First-principles data

DFT-PBEsol run on polar o-ZrO2 co-doped on the cation sublattice with Ba (6.25%) and W (6.25%), fully relaxed, one Zr28Ba2W2O64 SQS, uniform shift-across (SA) switching path through Pbcm, O passing through the cation planes (remark: the same calculation in r2SCAN+rVV10 missed its lab check; real films switch at far lower fields) finished: intrinsic coercive field from the path's steepest slope (forward) = 13.4 MV/cm, intrinsic coercive field from the path's steepest slope (backward) = 10.9 MV/cm
r2SCAN+rVV10 run on polar o-HfO2 co-doped on the cation sublattice with La (6.25%) and Ta (6.25%), (001) thin film, in-plane biaxial strain +2%, one Hf28La2Ta2O64 quasirandom supercell, homogeneous ferroelectric switching along the Pbcm path in which O²⁻ penetrates the cation planes (remark: this method missed its lab check; real films switch at far lower fields) finished: intrinsic coercive field from the path's steepest slope (forward) = 16.6 MV/cm, intrinsic coercive field from the path's steepest slope (backward) = 16.5 MV/cm
DFT-r2SCAN run on wurtzite GaN with Be on 16.7% of the cation sites and Si on 16.7% of the cation sites, stress-free, one quasi-random Ga32Be8Si8N48 cell, uniform polarization reversal through the layered hexagonal structure (remark: the same calculation in r2SCAN+rVV10 missed its lab check; real films switch at far lower fields) finished: intrinsic coercive field from the path's steepest slope (forward) = 40.5 MV/cm, intrinsic coercive field from the path's steepest slope (backward) = 41.9 MV/cm
DFT-PBEsol run on ZnO (wurtzite), Ca content 25% of cation sites, (0001) epitaxial film, biaxial strain of -3%, alloy modelled by one Zn36Ca12O48 SQS, spatially uniform P reversal passing through hexagonal BN-like layers (remark: the same calculation in r2SCAN+rVV10 missed its lab check; real films switch at far lower fields) finished: intrinsic coercive field from the path's steepest slope (forward) = 31.7 MV/cm, intrinsic coercive field from the path's steepest slope (backward) = 34.3 MV/cm
r2SCAN+rVV10 run on Al0.67Sc0.33N (wurtzite), Y content 16.7% of cation sites, (0001) epitaxial film, biaxial strain of +3%, alloy modelled by one Al24Sc16Y8N48 SQS, spatially uniform P reversal passing through hexagonal BN-like layers (remark: this method missed its lab check; real films switch at far lower fields) finished: intrinsic coercive field from the path's steepest slope (forward) = 9.3 MV/cm, intrinsic coercive field from the path's steepest slope (backward) = 9.5 MV/cm
DFT-PBEsol run on wurtzite GaN alloyed with Be and Ge at 4.17% and 4.17% of the cation sites, respectively, stress-free, one Ga44Be2Ge2N48 SQS, homogeneous ferroelectric reversal along the path through the layered-hexagonal nonpolar reference (remark: the same calculation in r2SCAN+rVV10 missed its lab check; real films switch at far lower fields) finished: intrinsic coercive field from the path's steepest slope (forward) = 36.7 MV/cm, intrinsic coercive field from the path's steepest slope (backward) = 36.7 MV/cm
r2SCAN+rVV10 run on wurtzite AlN alloyed with Mg and Zr at 8.33% and 8.33% of the cation sites, respectively, (0001) epitaxial film, biaxial strain of -3%, alloy modelled by one Al40Mg4Zr4N48 SQS, spatially uniform P reversal passing through hexagonal BN-like layers (remark: this method missed its lab check; real films switch at far lower fields) finished: intrinsic coercive field from the path's steepest slope (forward) = 44.0 MV/cm, intrinsic coercive field from the path's steepest slope (backward) = 43.6 MV/cm
DFT (LDA) run on wurtzite GaN with Zn on 8.33% of the cation sites and Hf on 8.33% of the cation sites, (0001) film at 0% biaxial strain, one quasi-random Ga40Zn4Hf4N48 cell, uniform polarization reversal through the layered hexagonal structure (remark: the same calculation in r2SCAN+rVV10 missed its lab check; real films switch at far lower fields) finished: intrinsic coercive field from the path's steepest slope (forward) = 37.3 MV/cm, intrinsic coercive field from the path's steepest slope (backward) = 36.9 MV/cm